Relaxed structures from a DFT study of Ga on In's site next to Zn on In's site in In2O3 (Ia-3); on the In site with 6 O at a mean 2.18 Å and the In site with 6 O at a mean 2.19 Å

They can include metastable forms, forms that only their symmetry keeps from distorting, and reference structures, such as a clean host or a free molecule. Many lattices were held, and may come from another functional. Learned potentials proposed many of the starting structures, and made any amorphous part.

A supercell with the defect (1 Ga, 62 In, 96 O and 1 Zn atoms, net moment 1 μB), relaxed in HSE06:
160
Lattice="0 -10.157 -10.157 0 -10.157 10.157 -10.157 0 10.157" pbc="T T T"
In -2.171 -10.17 -7.637
O -0.97 -11.578 -6.442
O -1.414 -8.814 -6.074
In -2.543 -12.355 -5.08
In -0.004 -10.158 -5.077
O -1.418 -13.898 -4.109
O -3.632 -8.814 -4.115
O -4.116 -11.577 -3.735
O -1.349 -11.133 -3.663
O -0.967 -6.498 -3.74
In -0.002 -12.705 -2.884
In -2.189 -15.257 -2.535
In -2.89 -10.156 -2.544
In -2.195 -5.08 -2.546
In 0.001 -17.872 -2.169
In -5.124 -12.67 -2.198
In 0.001 -7.612 -2.193
O -3.736 -14.258 -1.43
O -6.554 -11.106 -1.439
O -1.348 -9.182 -1.421
O -0.93 -3.619 -1.357
O -0.967 -13.835 -1.345
O -4.109 -8.735 -1.35
O -1.414 -16.62 -0.972
O -3.704 -11.497 -0.975
O -1.417 -6.404 -0.971
In 0 -15.259 -0.006
In -2.55 -13.04 -0.011
In -7.606 -12.303 0.016
In -0.001 -10.156 0
In -5.115 -10.139 -0.031
In -2.54 -7.961 0
In -5.078 -5.083 0
In -2.515 -2.849 -0.006
Ga -0.021 -20.227 0.076
O -1.332 -1.271 0.885
O -3.65 -16.586 0.965
O -1.431 -11.5 0.963
O -6.495 -8.807 0.972
O -3.647 -6.413 0.969
O -0.888 -18.952 1.314
O -4.114 -13.809 1.34
O -6.059 -11.56 1.348
O -8.858 -11.019 1.344
O -0.964 -8.729 1.344
O -4.096 -3.644 1.338
O -1.346 -14.267 1.412
O -3.737 -9.186 1.411
O -6.425 -6.059 1.414
O -1.336 -4.066 1.408
In -0.004 -12.697 2.192
In -5.072 -7.612 2.194
In -2.883 -15.233 2.533
In -7.287 -10.141 2.531
In -2.187 -10.146 2.543
In -2.873 -5.065 2.534
In -5.081 -12.689 2.882
In -10.141 -7.632 2.875
In -5.081 -2.537 2.884
O -1.337 -16.215 3.642
O -3.728 -0.972 3.65
O -4.103 -16.649 3.731
O -6.42 -14.258 3.655
O -9.186 -13.801 3.726
O -0.954 -11.566 3.74
O -3.735 -11.119 3.653
O -8.808 -9.192 3.674
O -6.047 -8.732 3.733
O -4.099 -6.496 3.733
O -1.338 -6.04 3.653
O -6.423 -4.1 3.662
O -3.658 -13.885 4.099
O -6.506 -11.494 4.102
O -1.405 -8.811 4.116
O -8.727 -6.427 4.099
O -3.657 -3.734 4.107
In -5.079 -20.306 5.078
In -2.534 -17.431 5.069
In -5.077 -15.23 5.078
In -7.618 -13.041 5.081
In -2.546 -12.338 5.062
In -5.078 -10.154 5.081
In -7.612 -7.962 5.083
In -2.531 -7.275 5.081
In -5.078 -5.079 5.076
In -7.621 -2.858 5.1
O -6.497 -16.563 6.044
O -1.436 -13.901 6.028
O -8.742 -11.504 6.05
O -3.647 -8.819 6.059
O -6.497 -6.423 6.051
O -6.052 -13.813 6.424
O -4.107 -11.578 6.426
O -9.189 -8.736 6.426
O -0.965 -6.526 6.437
O -6.055 -3.659 6.422
O -6.394 -19.325 6.487
O -3.732 -16.206 6.495
O -8.812 -14.274 6.509
O -1.356 -11.122 6.482
O -6.422 -9.187 6.504
O -3.734 -6.051 6.498
O -8.82 -4.121 6.489
In -0.023 -12.701 7.194
In -5.081 -17.776 7.263
In -5.07 -7.62 7.274
In -7.277 -15.258 7.624
In -7.966 -10.158 7.619
In -2.869 -10.169 7.641
In -7.272 -5.075 7.616
In -5.08 -12.702 7.962
O -8.811 -16.28 8.735
O -3.713 -14.259 8.74
O -6.428 -11.13 8.737
O -8.811 -6.04 8.739
O -6.056 -16.675 8.819
O -9.194 -11.578 8.811
O -1.318 -9.288 8.838
O -4.095 -8.739 8.814
O -6.046 -6.495 8.811
O -9.452 -1.462 8.974
O -6.499 -13.9 9.185
O -3.671 -11.506 9.195
O -8.737 -8.807 9.19
O -6.511 -3.718 9.19
O -8.844 -19.124 9.287
In -7.65 -17.492 10.148
In -5.075 -5.074 10.15
In -7.62 -12.355 10.156
In -5.08 -10.155 10.157
In -2.521 -7.991 10.166
In -7.616 -7.264 10.158
In -10.148 -5.061 10.156
O -8.741 -13.898 11.119
O -6.49 -8.807 11.12
O -8.725 -3.689 11.121
O -9.185 -16.662 11.501
O -6.051 -11.574 11.501
O -9.187 -6.476 11.503
O -8.814 -11.128 11.574
O -3.711 -9.189 11.578
O -6.422 -6.039 11.574
In -5.073 -7.612 12.348
In -10.132 -2.492 12.322
In -7.951 -15.233 12.69
In -7.272 -10.152 12.695
In -7.962 -5.068 12.7
In -10.149 -7.616 13.049
O -8.805 -9.189 13.823
O -9.182 -13.806 13.894
O -6.043 -8.732 13.877
O -6.508 -11.494 14.268
O -8.73 -6.422 14.266
In -10.152 -15.246 15.218
In -10.153 -5.088 15.242
In -10.121 -10.147 15.274
In -7.611 -7.967 15.255
O -8.722 -11.494 16.321
O -9.147 -8.742 16.605
Zn -7.853 -10.063 17.686
